* molybdenum disilicide (MoSi2) [No. 139], glide on (110) with slip vector 1/2[1-11], between atomic planes 2.20 Å apart, under 3% compressive strain along the plane's normal, counting the work against that constant stress: LDA on r2SCAN geometries (remark: not checked against measurements) unstable stacking fault energy γ_usf with in-plane relaxation also allowed 2250 mJ/m²
* fcc iridium (111) junction containing 3.5 carbon atoms per square nanometre at the interface, listed from the bottom up, close-packed rows parallel, the two leads aligned: r2SCAN (remark: an idealized interface) average QTAIM (Bader) charge of the interlayer C atoms -0.34 e, minimum C–Ir separation 2.02 angstrom
* AsH3(ads) on surface-fluorinated α-phase Al2O3(0001) with 15.3 bridging F per 100 Å², coverage 0.73 per nm², intact: RPBE-D3//r2SCAN+rVV10 (remark: not checked against measurements) adsorption energy E_ads (negative = exothermic) -0.19 eV
* the gas-phase silylation MoOCl3 + Si2H6 → MoO(SiH3)Cl2 + SiH3Cl: r2SCAN-D4//ωB97X-D3(BJ) (remark: not checked against measurements) 298 K reaction enthalpy -14.9 kJ mol⁻¹
* Si(111) with an on-top H monolayer (one per top Si) in which F replaces H at an areal density of 5.2 nm⁻², recoil ejection of SiF from the surface, kick along the outward normal to the group SiF as a whole, which has 3 Si-Si bonds to the surface and whose Si lies 1.62 Å below the highest atom, 1.15 nm² cell at 0 K: r2SCAN (remark: this method missed its lab check on differences between elements' cohesive energies) energy cost of removing a neutral SiF group with both fragment and surface held rigid 6.17 eV
* gaseous Ti(NEtMe)2, name: bis(ethylmethylamido)titanium: B2GP-PLYP-D3(BJ)//ωB97X-D3(BJ) (remark: the singlet is spin-contaminated, so the true gap is probably about twice this) S–T gap E_singlet − E_triplet (without ZPVE) 0.39 eV
* post-reactive complex for SiHCl3 + Al(C2H5)3 → SiHCl2CH2CH3 + Al(C2H5)2Cl (ligand exchange, gas phase), singlet: PBE0-D3(BJ)//ωB97X-D3(BJ) (remark: not checked against measurements) enthalpy relative to the separated reactants at 298 K -149.3 kJ mol⁻¹
* monoclinic hafnium oxide [No. 14], hafnium-site molybdenum (Mo_Hf), charge -2, spin 1, about C1 symmetry, nucleus: Hf with 7 O at 2.03 to 2.25 Å, 3.16 Å from the atom with the most spin: HSE06 (remark: this charge is never the stable one) N↑ − N↓ in the atom's Voronoi cell -0.004 electrons, s contribution to the site's PAW-sphere spin magnetisation 0.001 electrons, d-projected spin magnetization within the atom's PAW sphere -0.006 electrons
* gas-phase dissociation AlH2(NHtBu) → AlH2 + NHtBu: r2SCAN-D4//ωB97X-D3(BJ) (remark: not checked against measurements) dissociation energy at 0 K 4.10 eV
* amorphous indium-zinc oxide (1:1 In:Zn), O atom (of a hydroxyl; neighbours In at 2.12 Å (which has 5 O), In at 2.16 Å (5 O), Zn at 2.46 Å (5 O); H at 1.040 Å; 1.04 Å from the defect) at interstitial H (charge +1; as a hydroxyl; nearest metals Zn at 2.4 Å, In at 2.5 Å, Zn at 2.6 Å, In at 2.7 Å and Zn at 2.7 Å): r2SCAN (remark: such values missed their lab check; a learned potential made the glass; includes a lasting rearrangement of the glass) NQCC C_Q for ¹⁷O 3.50 MHz, electric field gradient asymmetry parameter 0.41
* NH3* → NH2* + H* on Mo(110) already carrying 1.7 × 10¹⁴ C6H6/cm², 1.75 nm² cell: RPBE//rev-vdW-DF2 activation energy (Ea) relative to the adsorbed reactant state 0.63 eV, Ea,rev (from separately adsorbed products) 1.41 eV
* reaction Si2H6* → 2 SiH3* on Si-terminated C54-TiSi2(111) precovered with 4.4 CH3CH(CH3)O per nm², 1.36 nm² cell: r2SCAN+rVV10//rev-vdW-DF2 (remark: the same calculation in rev-vdW-DF2 missed its lab check on clean surfaces' barriers; the surface itself rearranges; the layer rearranges into a lower form than its reference; an adsorbed state may be short-lived; the layer has a lower arrangement that the search missed; counts from the reactant's rearranged layer; the top may be too high, as its layer is in a higher form than the reactant's; the search may have missed a lower arrangement of the layer; only an estimate, as no saddle converged) activation energy (Ea) relative to the adsorbed reactant state 1.20 eV
* surface decomposition of SiHBr* to SiBr* + H* on the Si termination of TaSi2(10-12): optB88-vdW//rev-vdW-DF2 (remark: the same calculation in rev-vdW-DF2 missed its lab check; the surface itself rearranges) activation energy (Ea) relative to the adsorbed reactant state 0.21 eV
* bare InP(110) following hydrogen adsorption, 8.2 × 10¹⁴ cm⁻² H added, 1.47 nm² cell: RPBE//r2SCAN+rVV10 (remark: r2SCAN+rVV10 missed its lab check on level shifts) shift of the vacuum level from the unmodified surface, relative to the potential deep in the slab -0.10 eV
* ScNi [No. 221], averaged over orientations, single crystal with fully diffuse surfaces: r2SCAN + a Boltzmann size-effect model (remark: not checked against measurements; its bulk resistivity comes from a calculation that missed its lab check) 295 K resistivity of a 5 nm-thick film 15.6 μΩ cm, 295 K resistivity of a 10 nm-thick film 11.9 μΩ cm, 295 K resistivity of a 20 nm-thick film 9.98 μΩ cm, 295 K resistivity of a 50 nm-thick film 8.90 μΩ cm
* gas-phase dissociative ionization e⁻ + phenol → C6H5O (SMILES Oc1[c]cccc1) + H⁺ + 2 e⁻: CCSD(T)//ωB97X-D3(BJ) Eth (thermochemical, 0 K) 18.42 eV
* non-crystalline InGaZnO4, Zn atom (bonded to 4 O; 3.62 Å from the defect) at an O vacancy (charge +2; the missing O was bonded to 2 Ga and 1 Zn; nearest metals Ga at 1.6 Å, Zn at 1.9 Å, Zn at 2.5 Å, Ga at 2.8 Å and Zn at 3.1 Å): r2SCAN (remark: not checked against measurements; a learned potential made the glass; includes a lasting rearrangement of the glass; without the cell's charged background, about 0.2 eV higher per unit of positive charge; with the core hole its sign may differ) initial-state Zn 1s core-level binding energy shift relative to the Zn average in the defect-free film 0.23 eV, Zn 1s binding energy shift without final-state effects, relative to the same atom in the absence of the defect 0.07 eV
* wurtzite GaN with Mg on 16.7% of the cation sites and Ge on 16.7% of the cation sites, stress-free, one quasi-random Ga32Mg8Ge8N48 cell: HSE06 (remark: not checked against measurements) a-axis lattice parameter 3.203 angstrom, c-axis lattice parameter 5.185 angstrom
* surface decomposition of CHCHCC* to CHCCC* + H* on the Al termination of Al3Ta(110): optB88-vdW//rev-vdW-DF2 (remark: not checked against measurements) energy change of the surface reaction, each species adsorbed on its own 1.27 eV
* the reaction TiF2* → TiF* + F* on Si/Ti-terminated Ti5Si3(0001): optB88-vdW//rev-vdW-DF2 (remark: the same calculation in rev-vdW-DF2 missed its lab check; the program warned about an electronic state; its magnetic state may differ from rev-vdW-DF2's) activation energy (Ea) relative to the adsorbed reactant state 0.70 eV
* bare anatase TiO2(101), etch step PF3(g) → F (on 1 Ti) + PF2 (on 1 O and 1 Ti) (PF3 breaking its P-F bond), 1.16 nm² cell: RPBE//r2SCAN+rVV10 (remark: not checked against measurements) energy barrier from the adsorbed reactants to the transition state 0.90 eV, energy of the transition state with respect to the infinitely separated reactants 1.03 eV, back-reaction barrier 1.18 eV, overall activation barrier ΔE‡ (largest uphill difference between any state and a subsequent one) 1.03 eV
* the gas-phase reaction Ge(OiPr)4 → Ge(OiPr)3 + OiPr: a collision-limit estimate on ωB97M-V//PBE0-D3(BJ) (remark: not checked against measurements) log₁₀ of the upper-bound high-pressure-limit rate coefficient in s⁻¹ at 200 °C -21.9, log₁₀ of the upper-bound high-pressure-limit rate coefficient in s⁻¹ at 300 °C -14.4, log₁₀ of the upper-bound high-pressure-limit rate coefficient in s⁻¹ at 400 °C -9.1
* the gas-phase reaction W(NEtMe)6 + H2O → W(NEtMe)5(OH) + HNEtMe: ωB97M-V//PBE0-D3(BJ) (remark: not checked against measurements; the barrier from the reactants' complex may be much higher) one-step activation enthalpy at 298 K relative to the separated reactants 177.3 kJ mol⁻¹, Δ‡G (one step, 298 K, 1 bar, from separated reactants) 232 kJ mol⁻¹, Δ‡G (one step, 500 K, 1 bar, from separated reactants) 268 kJ mol⁻¹, Δ‡G (one step, 700 K, 1 bar, from separated reactants) 304 kJ mol⁻¹
* In-Ga-Zn oxide (amorphous, 5:1:3 metal atomic ratio), O atom (bonded to 3 In at 2.05 to 2.19 Å), defect-free, quenched sample 3: r2SCAN (remark: such values missed their lab check; a learned potential made the glass) NQCC C_Q for ¹⁷O 6.11 MHz, electric field gradient asymmetry parameter 0.43
* P–Zr pair (neutral atoms, isolated), lowest electronic state found, relative to the separate atoms: scalar-relativistic r2SCAN (remark: not checked against measurements; r2SCAN's free Zr atom has a configuration that isn't the lowest in CCSD(T)) V(r = 1.5 Å) 10.76 eV, V(r = 1.6 Å) 5.570 eV, V(r = 1.8 Å) -0.731 eV, V(r = 2 Å) -3.231 eV
* cadmium sulfide (CdS) [No. 186], I3 (T2) fault on the (0001) plane, repeated every 54 Å: TASK on r2SCAN geometries (remark: not checked against measurements) theoretical band gap reduction 0.030 eV, valence band maximum relative to that of the perfect crystal 0.010 eV, conduction-band-edge shift with respect to the defect-free crystal, ΔE_CBM -0.021 eV
* a-Si3N4 with an areal density of 4.3 per nm² for NH2 and 4.3 per nm² for NH, reaction N-H* + SiMe2(nOct)(NMe2) → N-SiMe2(nOct)* + HNMe2 (SiMe2(nOct)(NMe2) = (dimethylamino)dimethyl(octyl)silane), 2.33 nm² cell, gas at 10 Pa: transition-state theory on r2SCAN+rVV10 (remark: this method missed its lab check on sticking probabilities; its edge-sharing tetrahedra may be unusually reactive; one patch of a glass that a learned potential made; the slab has a lower form) log10 of the net turnover frequency in s⁻¹ at 150 °C, neglecting competing reactions -10.9, log10 of the net turnover frequency in s⁻¹ at 250 °C, neglecting competing reactions -9.8, log10 of the net turnover frequency in s⁻¹ at 350 °C, neglecting competing reactions -9.0, log10 of the net turnover frequency in s⁻¹ at 450 °C, neglecting competing reactions -8.4
* C dangling bond back-bonded to three Si atoms near the interface of SiO2 on the polar (0001) and (000-1) faces of 4H-SiC, 0.8 Å into the 4H-SiC from interface 2, the C face, (000-1), of 4H-SiC against SiO2, total charge 0, reaction: C• + H2 → C-H + H: HSE06 (remark: one path at one site in one model; this method missed its lab check) forward reaction barrier 0.15 eV
* Br-atom loss on electron ionization of gaseous GeBr2I (products: GeBrI⁺ + Br + 2 e⁻): B2GP-PLYP-D3(BJ)//ωB97X-D3(BJ) (remark: not checked against measurements) Eth (thermochemical, 0 K) 10.78 eV
* In2O3 bulk [Ia-3], etch reaction 1/2 In2O3(s) + 3 HCl(g) + 2 N2H4(g) → InCl3(N2H4)2(g) + 1.5 H2O(g): HSE06-D3(BJ)//r2SCAN+rVV10 (remark: only r2SCAN+rVV10 has a lab check's verdict) overall reaction energy, normalized per atom removed -2.61 eV
* Al3Sc [Pm-3m], Na on Sc's site, rich limits set by the pure elements or spontaneous vacancies, ignoring other compounds: PBEsol on r2SCAN geometries (remark: not checked against measurements) solution energy of Na under Al-rich conditions, relative to bulk Na 0.72 eV, solution energy of Na under Sc-rich conditions, relative to bulk Na 2.61 eV
* amorphous In-Ga oxide (In:Ga = 1:5), In atom (bonded to 6 O at 2.09 to 2.39 Å), defect-free, quenched sample 2: r2SCAN (remark: such values missed their lab check, which had only other elements; a learned potential made the glass) ¹¹⁵In quadrupolar coupling constant C_Q 242 MHz, electric field gradient asymmetry parameter 0.52